Q: What does GGA-PBEsol give for MnP-type nickel monosilicide(001) (space group Pnma, #62) (8.3-Å-thick slab)?
A: The average nearest-neighbor distance is 2.254 angstrom, the vertical distance between the film's topmost and bottommost nuclei is 6.768 angstrom and the smallest interatomic separation is 2.214 angstrom.

Q: What does GGA-PBEsol give for the (11-20) surface of AlCu (space group P-6m2) (13.8 Å film)?
A: The average nearest-neighbor distance is 2.499 angstrom, the vertical distance between the film's topmost and bottommost nuclei is 12.56 angstrom and the smallest interatomic separation is 2.432 angstrom.

Task: estimate the GGA-PBEsol result for the (010) surface of TaWGe2Si2 (space group Amm2) (7.0 Å film).
Answer: average nearest-neighbor distance 2.588 angstrom, vertical distance between the film's topmost and bottommost nuclei 5.192 angstrom and smallest interatomic separation 2.487 angstrom

Q: What does PBE+D3(BJ) give for a 2D sheet of TaTe2 (tantalum ditelluride) (space group P63mc, #186) (1L)?
A: The average nearest-neighbor distance is 2.799 angstrom, the height difference Δz between the highest and lowest atoms is 3.680 angstrom and the unit cell dimension a is 3.653 angstrom.